| formula | case | functional | remark | slope of defect formation energy vs. (001) biaxial tensile strain, charge state -1, Fermi level at VBM [meV/%] | dE_f/dε (uniaxial stress ∥ [100], tensile ε > 0, q = -1, EF = E_VBM) [meV/%] |
|---|---|---|---|---|---|
| baddeleyite-type HfO2 | W_Hf-Ba_Hf, most stable configuration of each charge state | DFT (r2SCAN) | the supercell may bias an open shell's anisotropy; not checked against measurements | -273 | -147 |